formula, space group, case, theory, remark, result
Hg6Si2O7, C2/m, "+1% uniaxial strain along [010], other dimensions held", PBEsol, -, hole effective mass (harmonic mean over directions) 0.749 m0
KMgSb, "P4/nmm, #129", (001)-plane biaxial strain: -4.5%, LDA, doubtful, hole effective mass (harmonic mean over directions) 0.449 m0; E_strained − E_unstrained 24.73 meV per atom
ordered In0.2Al0.8P, "R3m, #160", -0.5% uniaxial strain parallel to [0001], PBEsol, -, "hole effective mass (harmonic mean over directions) 0.361 m0; E_strained − E_unstrained 0.235 meV per atom; uniaxial stress (+ tensile, − compressive) -0.688 GPa"
La2GeSiO7, "Cm, #8", fixed In2GeSiO7 cell, r2SCAN, doubtful, hole effective mass (harmonic mean over directions) 2.450 m0
Sc2In2Al3N7, "R3m, #160", (0001)-plane biaxial strain: +1.5%, PBEsol, -, hole effective mass (harmonic mean over directions) 0.644 m0; E_strained − E_unstrained 7.041 meV per atom; average in-plane stress (tensile positive) 7.303 GPa
TiSiO4, Cmmm, -, vdW-DF, -, hole effective mass (harmonic mean over directions) 1.929 m0
LaBiAl2O6, R32, -, PBE, -, hole effective mass (harmonic mean over directions) 1.848 m0
W3MoS2Se6, "P3m1, #156", +2.4% uniaxial strain parallel to [11-20], r2SCAN+rVV10, -, hole effective mass (harmonic mean over directions) 0.851 m0
KScSn2O6, "Pmm2, #25", -, GLLB-SC, doubtful, hole effective mass (harmonic mean over directions) 3.775 m0
InGaAl2O6, R3, at 5 GPa, WC, -, hole effective mass (harmonic mean over directions) 1.706 m0
AlNbO4, "Imm2, #44", -, LDA, doubtful, hole effective mass (harmonic mean over directions) 1.642 m0
GaSc5N6, "P-6m2, #187", -, PBEsol, -, hole effective mass (harmonic mean over directions) 0.306 m0; Voigt–Reuss–Hill shear modulus 69.64 GPa; Hill-averaged Young's modulus 184.0 GPa; νH 0.321; aggregate compressional wave velocity VP 8.050 km/s
Pb2TeSe5, C2/c, -, PBE, doubtful: the gap is so narrow that the bands may be inverted, hole effective mass (harmonic mean over directions) 0.390 m0
SnZnO2, "P4mm, #99", -, LDA+U, -, hole effective mass (harmonic mean over directions) 1.160 m0
TlCu3HfSe4, "P-43m, #215", -, revPBE, -, hole effective mass (harmonic mean over directions) 0.765 m0
Ti2N2O, "Cmc2_1, #36", "under uniaxial strain of +1.5% in the [100] direction, other dimensions fixed", PBEsol, doubtful, hole effective mass (harmonic mean over directions) 1.930 m0